DFT results

We ran r²SCAN on SrIrGa2 [Cmcm] and found that its reflectance (450 nm) is 44 %, its reflectance (550 nm) is 57 %, its reflectance (633 nm) is 59 % and its reflectance (650 nm) is 58 %.
We ran r²SCAN on ordered Ti2Te2.5S0.5 [C2/m] and found that its reflectance (450 nm) is 40 %, its reflectance (550 nm) is 43 %, its reflectance (633 nm) is 45 % and its reflectance (650 nm) is 46 %.
We ran r²SCAN on AgCu2SbS4 [I-42m] and found that its reflectance (450 nm) is 29 %, its reflectance (550 nm) is 26 %, its reflectance (633 nm) is 26 % and its reflectance (650 nm) is 25 %.
When ScTe (scandium monotelluride) [P63/mmc] is calculated with r²SCAN, the reflectance (450 nm) is 21 %, the reflectance (550 nm) is 18 %, the reflectance (633 nm) is 42 % and the reflectance (650 nm) is 49 %.
When TiMnSi [P-62m] is calculated with r²SCAN, the reflectance (450 nm) is 48 %, the reflectance (550 nm) is 48 %, the reflectance (633 nm) is 56 % and the reflectance (650 nm) is 57 %.
When Zr2Be2Cd [Cmmm] is calculated with r²SCAN, the reflectance (450 nm) is 52 %, the reflectance (550 nm) is 52 %, the reflectance (633 nm) is 52 % and the reflectance (650 nm) is 52 %.
When Hf3Ru4Ga [Pmmm] is calculated with r²SCAN, the reflectance (450 nm) is 47 %, the reflectance (550 nm) is 46 %, the reflectance (633 nm) is 47 % and the reflectance (650 nm) is 47 %.
We ran r²SCAN on face-centered cubic protactinium metal and found that its reflectance (450 nm) is 71 %, its reflectance (550 nm) is 70 %, its reflectance (633 nm) is 72 % and its reflectance (650 nm) is 73 %.
When AgAu3Ga [P21/m] is calculated with r²SCAN, the reflectance (450 nm) is 65 %, the reflectance (550 nm) is 75 %, the reflectance (633 nm) is 77 % and the reflectance (650 nm) is 78 %.
We ran r²SCAN on Ag5AuGa2 [Immm] and found that its reflectance (450 nm) is 69 %, its reflectance (550 nm) is 71 %, its reflectance (633 nm) is 75 % and its reflectance (650 nm) is 75 %.
When TiNbMoZn [P4mm] is calculated with r²SCAN, the reflectance (450 nm) is 57 %, the reflectance (550 nm) is 54 %, the reflectance (633 nm) is 57 % and the reflectance (650 nm) is 58 %.
When ScTiAs2 [R-3m] is calculated with r²SCAN, the reflectance (450 nm) is 43 %, the reflectance (550 nm) is 41 %, the reflectance (633 nm) is 42 % and the reflectance (650 nm) is 42 %.
When AcCuGa6 [P4/mmm] is calculated with r²SCAN, the reflectance (450 nm) is 62 %, the reflectance (550 nm) is 59 %, the reflectance (633 nm) is 58 % and the reflectance (650 nm) is 59 %.
We ran r²SCAN on Zr6GaSn [Pm-3] and found that its reflectance (450 nm) is 54 %, its reflectance (550 nm) is 58 %, its reflectance (633 nm) is 60 % and its reflectance (650 nm) is 60 %.
When Ca2MgAg4Zn3 [P-4m2] is calculated with r²SCAN, the reflectance (450 nm) is 80 %, the reflectance (550 nm) is 82 %, the reflectance (633 nm) is 83 % and the reflectance (650 nm) is 83 %.
We ran r²SCAN on Ru2AuGa3 [P4/mmm] and found that its reflectance (450 nm) is 46 %, its reflectance (550 nm) is 47 %, its reflectance (633 nm) is 49 % and its reflectance (650 nm) is 49 %.